Calculated properties

compound & space group & method & result \\
\hline
Ag$_{2}$MgSiS$_{4}$ & I$\bar{4}$2m, no. 121 & the study of doping limits (r2SCAN, against HSE06's band edges) & E$_{CBM}$ − E$_{pin}$ for n-type doping 1.47 eV; p-type pinning energy relative to the VBM 0.15 eV; max(n-type doping limit below CBM, p-type doping limit above VBM) 1.47 eV \\
Ti$_{2}$ZnAl$_{3}$ & Cmmm, no. 65 & DFT (r2SCAN) & mean atomic volume 15.5 Å^3/atom \\